Calculated properties

Calculations on the (001) face of C54-TiSi₂ (10.6 Å slab) with PBE yield a density of states N(E) averaged over approximately EF ± 0.2 eV of 0.582 states/eV per atom.
Calculations on the (100) face of InNi₂La₂ [No. 127] (11.3 Å slab) with r2SCAN yield a density of states N(E) averaged over approximately EF ± 0.2 eV of 0.766 states/eV per atom.
Calculations on the (101̄0) face of C14 Mg₂Sr (5.6 Å slab) with PBE yield a density of states N(E) averaged over approximately EF ± 0.2 eV of 0.887 states/eV per atom.
With r2SCAN, we obtain for the (101̄1) face of CuPt [No. 166] (9.2 Å slab) a density of states N(E) averaged over approximately EF ± 0.2 eV of 0.676 states/eV per atom.
Calculations on the (110) face of NiCoFe₂B₂ [No. 42] (7.2 Å slab) with PBEsol yield a density of states N(E) averaged over approximately EF ± 0.2 eV of 0.814 states/eV per atom, a spin polarisation near the Fermi level of -45.45 % and a max. atomic spin moment ms of 2.857 Bohr magnetons.
Calculations on the (112̄0) face of Si₃C [No. 160] (6.8 Å slab) with LDA yield a density of states N(E) averaged over approximately EF ± 0.2 eV of 0.284 states/eV per atom.
With vdW-DF-C09, we obtain for the (100) face of GaMnNi₂ [No. 139] (7.5 Å slab) a density of states N(E) averaged over approximately EF ± 0.2 eV of 0.754 states/eV per atom, a spin polarisation near the Fermi level of -9.01 % and a max. atomic spin moment ms of 3.912 Bohr magnetons.
Calculations on a (001) film of TiSi (about 10 Å thick, with Al for the outermost Si) with AM05 yield a density of states N(E) averaged over approximately EF ± 0.2 eV of 0.825 states/eV per atom, a spin polarisation near the Fermi level of -5.88 % and a max. atomic spin moment ms of 0.721 Bohr magnetons.